B2H6 on hydroxylated rutile SnO2(110) (4.7 terminal OH, 4.7 bridging OH per nm²), coverage 0.78 per nm², intact by HSE06-D3//r2SCAN+rVV10 (remark: not checked against measurements; depends on the slab's thickness) => adsorption energy (negative if bound) -0.33 eV
C2H6 adsorbed on silanol-terminated α-cristobalite SiO2(101), 4.9 single (non-geminal) silanols per nm², coverage 0.61 per nm², intact by HSE06-D3//r2SCAN+rVV10 (remark: the same calculation in r2SCAN+rVV10 missed its lab check) => adsorption energy (negative if bound) -0.26 eV
NH2 adsorbed on the clean, buckled-dimer Si(100)-p(2×2) surface, coverage 0.85 per nm², intact by r2SCAN+rVV10 in VASP (remark: this method missed its lab check) => adsorption energy (negative if bound) -3.74 eV
SiMe3F adsorbed on bare cubic TaN(100), distorted, coverage 0.65 per nm², intact by r2SCAN+rVV10 (remark: this method missed its lab check; the thin slab distorts; the surface is metastable, as it has a lower form; at best metastable, as a reacted form is lower in r2SCAN+rVV10) => adsorption energy (negative if bound) -0.93 eV
atomic chlorine on the bare Ru(0001) surface, coverage 0.99 per nm² by RPBE (remark: the same calculation in r2SCAN+rVV10 missed its lab check) => adsorption energy (negative if bound) -3.45 eV, adsorption energy (against half a free Cl2 molecule) -2.16 eV
C2H2 adsorbate on the Si termination of TiSi(210) (axis convention b < c < a) by RPBE//rev-vdW-DF2 (remark: the same calculation in rev-vdW-DF2 missed its lab check) => adsorption energy (negative if bound) -1.79 eV, formation energy (against CH4(g) and H2(g)) 2.74 eV
pyridine adsorbed on amorphous Al2O3 with 7.2 OH per nm², coverage 0.90 per nm², intact by rev-vdW-DF2//r2SCAN+rVV10 (remark: not checked against measurements; one small patch, and a learned potential made the glass; the surface is metastable, as it has a lower form) => adsorption energy (negative if bound) -1.35 eV
CoCp2 adsorbed on a free monolayer of h-BN, coverage 0.74 per nm², intact by RPBE-D3//r2SCAN+rVV10 (remark: not checked against measurements) => adsorption energy (negative if bound) -0.36 eV